First-principles data

## α-cristobalite SiO<sub>2</sub>(101) with a single-silanol density of 4.9 nm⁻², band of the bend of OH bonded to Hf and Si (mixed with the Si-O stretch of O bonded to Hf and Si; 2 modes per cell) at the reacting site after the step O-HfCl3* + MeNH2 → O-HfCl2(NHMe)* + HCl (earlier: HfCl4 binds at O-H and loses Cl as HCl), simulation cell of 1.6 nm²
DFT (PBEsol) results
remark: such values missed their lab check in r2SCAN+rVV10; another conformer than in r2SCAN+rVV10; the product may have lower forms
harmonic wavenumber (intensity-weighted mean): 1000 cm-1